crystal & space group & case & method & remark & result & experiment \\
\hline
HgTeSeS & C2/m & - & LDA & doubtful: it relaxed to a cell whose proportions differ from the given one's by over 8% & atomic volume 24.5 Å3/atom & - \\
Cs2VOF5 & I4mm & - & MACE-MPA-0 (machine-learned potential) & - & bulk modulus 13 GPa & - \\
NaRhS2 & P-3m1 & under uniaxial strain of +2% in the [11-20] direction & r²SCAN & - & wavenumber of the lowest-lying optical phonon at the Brillouin zone centre (negative if imaginary) 129.0 cm-1; average electronic part of the relative permittivity 9.645; mean long-wavelength refractive index 3.106 & - \\
Hf3Al2B4 & R32 & - & WC & - & average DOS within approximately ±0.2 eV of the Fermi level 0.134 states/eV per atom & - \\
Ga3Al3TeSe2S3 & P31m & +1% biaxial strain parallel to (0001) & LDA & - & atomic volume 23.5 Å3/atom & - \\
B2AsSb & R3m & under uniaxial strain of -1.5% in the [1-100] direction & PBEsol & - & atomic volume 15.6 Å3/atom & - \\
ordered HgSe0.25Te0.75 & I-42m & - & PBEsol & - & wavenumber of the lowest-lying optical phonon at the Brillouin zone centre (negative if imaginary) 18.17 cm-1 & - \\
CdBiSbTe & R3m & - & PET-OMat-S (machine-learned potential) & - & atomic volume 40.5 Å3/atom & - \\
Mg3Be2CdTe6 & Cm & - & PET-OMat-S (machine-learned potential) & - & atomic volume 30.5 Å3/atom & - \\
ordered In0.25Al0.75N & P3m1 & - & QSGW & - & computed band-gap energy 3.45 eV & - \\
HfZrTi8Mn2 & P-1 & - & AM05 & doubtful: it includes the strain energy of another functional's geometry & heat of formation -0.08 eV atom⁻¹ & - \\
InGeS3 & P-31m & - & PET-MAD-S 1.6+D3(BJ) (machine-learned potential) & without LO-TO splitting & ω_max(Γ) 380 cm-1 & - \\
SnAs4Se7 & P-3m1 & - & r²SCAN+rVV10 & - & wavenumber of the lowest-lying optical phonon at the Brillouin zone centre (negative if imaginary) -40.98 cm-1 & - \\
PtCuAsS2 & Cmc21 & - & PBEsol & - & average DOS within approximately ±0.2 eV of the Fermi level 0.099 states/eV per atom & - \\
Na2TlInBr4 & P2/m & +3% uniaxial strain along [100], other dimensions held & N12 & - & E_strained − E_unstrained 1.612 meV atom⁻¹; uniaxial stress (tension positive) 0.726 GPa & - \\
CoGaGe & F-43m & - & PBEsol & - & atomic volume 14.4 Å3/atom & - \\
Ba5N2S2 & C2/m & - & r²SCAN & - & ρ_calc 4.788 g/cm³; mean distance to the closest neighbouring atom 2.785 Å; length of lattice vector a 14.76 Å; conventional unit cell angle β 123.5 degrees; average distance from Ba to its 3 nearest neighbors 2.899 Å & - \\
GaAl3N3P & Amm2 & - & HSE06 & - & CBM effective mass 0.27 m0 & - \\
SrZnO2 & R-3m & - & r²SCAN & - & low-frequency dielectric constant 6.5 & - \\
CsNaS & R-3m & - & PBEsol & doubtful & hole effective mass (harmonic mean over directions) 6.812 m0 & - \\
Sr3Al2O6 & I4/mmm & - & DD-r²SCANH & - & computed band-gap energy 5.09 eV & Sr3Al2O6 (Pa-3): band gap = 6.3 eV \\
VCu & Pm-3m & on the lattice of VRu & LDA & - & average DOS within approximately ±0.2 eV of the Fermi level 1.105 states/eV per atom; average electron speed at the Fermi level 2.166 10⁵ m/s & - \\
MgRh2Ga & Fm-3m & - & PBEsol & - & average DOS within approximately ±0.2 eV of the Fermi level 0.291 states/eV per atom; average electron speed at the Fermi level 7.736 10⁵ m/s; ħω_p (directional average) 5.894 eV; product of resistivity and electron mean free path, averaged over directions 11.53 10⁻¹⁶ Ω m² & - \\
InGa2B2Bi5 & R3m & - & PET-MAD-S 1.6 (machine-learned potential) & without LO-TO splitting & ω_max(Γ) 458 cm-1 & - \\